Calculations on the product complex of the gas-phase protolysis MnCp2 + CH3C(O)OH → Mn(CH3C(O)O)Cp + CpH (sextet) with ωB97X-D3(BJ) yield a total Hirshfeld charge on the first reactant's atoms of 0.27 e and a net spin population on the first reactant's atoms of 4.86.

Calculations on the product complex (PC) for the ligand exchange RhCl3(g) + In(CH3)3(g) → Rh(CH3)Cl2(g) + In(CH3)2Cl(g) (singlet spin state) with ωB97X-D3(BJ) yield a total Hirshfeld charge on the first reactant's atoms of -0.37 e.